Computed values

formula & symmetry & system & method & remark & highest stable charge state [e] & lower limit of the stable charge states [e] \\
\hline
InAlP$_{2}$ & P-4m2, tetragonal & Sb-for-In substitution & r²SCAN with HSE06 band edges & - & 2 & -1 \\
sphalerite-type cadmium telluride & - & Gd-for-Cd substitution & DD-RSH-CAM & this method missed its lab check & 1 & 0.00 \\
Zn4SeS3 & P-43m & Cu on Zn's site, an ordered alloy & DD-RSH-CAM & a further charge may be stable; this method missed its lab check & 0.00 & -1 \\
MgZn$_{7}$Se$_{8}$ & F-43m, cubic & Sn-for-Mg substitution, ordered phase of the alloy & DD-RSH-CAM & a further charge may be stable & 2 & 0.00 \\
zinc-blende ZnS & F-43m & Sn on S's site & HSE06 & a further charge may be stable & 4 & -2 \\
InAl$_{3}$P$_{4}$ & P-43m, cubic & Li-for-In substitution, ordered phase of the alloy & DD-RSH-CAM & a further charge may be stable & 0.00 & -2 \\
InAl$_{3}$As$_{4}$ & P-43m, cubic & Na interstitial, ordered phase of the alloy & r²SCAN with HSE06 band edges & a lower state may be missing & 1 & 0.00 \\